Simulation summary

MgIn2 (P-62m), (10-10) surface, 19.4 Å film | GGA-PBEsol | surface formation energy: 0.60 J/m²
Ta8Nb3 (C2/m), (100) surface, 7.7 Å film | HISS (remark: doubtful: it includes the strain energy of another functional's geometry) | surface formation energy: 3.06 J/m²
Ru<sub>5</sub>Rh intermetallic (C2/m, monoclinic), (100) facet, 9.4 Å thick layer | MACE-MPA-0 (machine-learned potential) | surface formation energy: 2.88 J/m²
VMoAs4 (Cm), (010) surface, 9.8 Å film | HSE12s (remark: doubtful: it includes the strain energy of another functional's geometry) | surface formation energy: 1.54 J/m²